Within PBE0-D3(BJ)//ωB97X-D3(BJ), the reactant complex of the gas-phase oxidative addition Ir(C2H4)(acac) + HCl → IrH(C2H4)(acac)Cl (singlet; acac: acetylacetonate) (remark: not checked against measurements) is found to have an enthalpy at 298 K with respect to the infinitely separated reactants of -94.3 kJ/mol. the reactant complex of the gas-phase insertion WOCl4 + SiF2 → WO(SiClF2)Cl3 (singlet) was studied in PW6B95-D3(BJ)//ωB97X-D3(BJ) (remark: not checked against measurements), where its enthalpy at 298 K with respect to the infinitely separated reactants equals -35.4 kJ/mol. Within r2SCAN-D4//ωB97X-D3(BJ), the reactant complex of the gas-phase reaction Ru(C2H5)Cp(CO) + Si(OH)(OSiH3)3 → RuH(OSi(OSiH3)3)(C2H5)Cp(CO) (singlet; second reactant: a molecular model of a lone silanol; surface modeled: silica) (remark: not checked against measurements) is found to have an enthalpy at 298 K with respect to the infinitely separated reactants of -46.4 kJ/mol. Within PBE0-D3(BJ)//ωB97X-D3(BJ), the reactant complex of the gas-phase protolysis Ru(dmpd)2 + HCOOH → Ru(HCOO)(dmpd) + Hdmpd (singlet; Hdmpd: 2,4-dimethyl-1,3-pentadiene, dmpd: 2,4-dimethylpentadienyl) (remark: not checked against measurements) is found to have an enthalpy at 298 K with respect to the infinitely separated reactants of -34.5 kJ/mol. Within r2SCAN-D4//ωB97X-D3(BJ), an intermediate of the gas-phase ligand exchange Cu(acac)2 + AlH3 → CuH(acac) + AlH2(acac) (doublet, with both the old and the new bonds; acac: acetylacetonate) (remark: not checked against measurements) is found to have an enthalpy at 298 K with respect to the infinitely separated reactants of -131.1 kJ/mol. Within r2SCAN-D4//ωB97X-D3(BJ), the reactant-side complex (gas-phase ligand exchange, SiCl(CH3)3 + BH3 → SiHCl(CH3)2 + BH2CH3) (singlet state) (remark: not checked against measurements) is found to have an enthalpy at 298 K with respect to the infinitely separated reactants of -30.9 kJ/mol. the pre-reaction complex of the gas-phase protolysis MoCl4 + (CH3)3CNH2 → Mo((CH3)3CNH)Cl3 + HCl (spin triplet) was studied in r2SCAN-D4//ωB97X-D3(BJ) (remark: not checked against measurements), where its enthalpy at 298 K with respect to the infinitely separated reactants equals -101.1 kJ/mol. Within PBE0-D3(BJ)//ωB97X-D3(BJ), an intermediate in the gas-phase protonolysis reaction AlCl3 + N2H4 → Al(NH2NH)Cl2 + HCl (singlet, whose only reacting bonds are the old H-N and the new Al-N, off the path) (remark: not checked against measurements) is found to have an enthalpy at 298 K with respect to the infinitely separated reactants of -4.6 kJ/mol. Within PW6B95-D3(BJ)//ωB97X-D3(BJ), the reactant complex of the gas-phase protolysis CoCl2 + N2H4 → Co(NH2NH)Cl + HCl (quartet) (remark: not checked against measurements) is found to have an enthalpy at 298 K with respect to the infinitely separated reactants of -118.3 kJ/mol. Within PW6B95-D3(BJ)//ωB97X-D3(BJ), the reactant-side complex (gas-phase ligand exchange, NbBr5 + AlCl3 → NbBr4Cl + AlBrCl2) (singlet state) (remark: not checked against measurements) is found to have an enthalpy at 298 K with respect to the infinitely separated reactants of -63.1 kJ/mol. an intermediate in the gas-phase ligand metathesis HfF4 + AlI3 → HfF3I + AlFI2 (singlet spin state, has both the bonds the reaction breaks and those it forms, lies off the path) was studied in PW6B95-D3(BJ)//ωB97X-D3(BJ) (remark: not checked against measurements), where its enthalpy at 298 K with respect to the infinitely separated reactants equals -122.5 kJ/mol. Within PW6B95-D3(BJ)//ωB97X-D3(BJ), the reactant complex of the gas-phase insertion MoOCl3 + SiCl2 → MoO(SiCl3)Cl2 (doublet) (remark: not checked against measurements) is found to have an enthalpy at 298 K with respect to the infinitely separated reactants of -76.0 kJ/mol. the reactant complex (RC) of the protolysis MoOCl4(g) + HCOOH(g) → MoO(HCOO)Cl3(g) + HCl(g) (singlet state) was studied in PW6B95-D3(BJ)//ωB97X-D3(BJ) (remark: not checked against measurements), where its enthalpy at 298 K with respect to the infinitely separated reactants equals -59.3 kJ/mol. Within ωB97M-V//ωB97X-D3(BJ), an intermediate of the gas-phase ligand exchange Cu(iPr-amd) + SiH3N(CH3)2 → Cu(N(CH3)2) + SiH3N(C(CH3)(NCH(CH3)2))(CH(CH3)2) (singlet, with both the old and the new bonds; iPr-amd: N,N'-diisopropylacetamidinate) (remark: not checked against measurements) is found to have an enthalpy at 298 K with respect to the infinitely separated reactants of -94.0 kJ/mol. Within ωB97M-V//ωB97X-D3(BJ), the reactant complex of the gas-phase reaction Hf(N(CH3)2)4 + SiH3NHSiH3 → Hf(N(SiH3)2)(N(CH3)2)3 + HN(CH3)2 (singlet; second reactant: a molecular model of an imide bridge; surface modeled: silicon nitride) (remark: not checked against measurements) is found to have an enthalpy at 298 K with respect to the infinitely separated reactants of -42.8 kJ/mol. Within PBE0-D3(BJ)//ωB97X-D3(BJ), the product complex of the gas-phase ligand exchange Mo(CH2CHCH2)Cp(CO)2 + SiH2Cl2 → MoCpCl(CO)2 + SiH2ClCH2CHCH2 (singlet state) (remark: not checked against measurements) is found to have an enthalpy at 298 K with respect to the infinitely separated reactants of 14.4 kJ/mol.